Simulation summary

Within DFT-r2SCAN, BaCo4O5 in I-4 is found to have a mean atomic volume of 13.1 Å3/atom.